DFT results

| Compound | Symmetry | Method | Bulk modulus [GPa] |
|---|---|---|---|
| Zr₆TiN₆H₂ | R3̄m | r2SCAN | 237 |
| Zn3SnSb4 | I-42m | r2SCAN | 48 |
| Y₉HgTaWMo₄O₃₂ | P2 | PBEsol | 124 |
| Rb₆BaBi₇O₂₁ | R3̄ | r2SCAN | 109 |